Simulation summary

## Cu3TaSeS3 in #160
PBEsol results
maximum phonon frequency at Γ (simulation cell): 410.9 cm^-1
excess enthalpy over a mechanical mixture of P-43m Cu3TaS4 and P-43m Cu3TaSe4: -2.935 meV per atom

## WMo2 in Cmmm, (010) surface, 6.6 Å film
r2SCAN+rVV10 results
density of electronic states g(E) within roughly 0.2 eV on either side of the Fermi level: 0.748 states/eV per atom

## Sc4AlGaN6 (010) surface in #12, 13.8 Å thick layer
PBEsol results
theoretical E_g^dir: 0.609 eV

## NaCl-type scandium monosulfide (001) surface, 10.3 Å thick layer
r2SCAN results
density of electronic states g(E) within roughly 0.2 eV on either side of the Fermi level: 0.615 states/eV per atom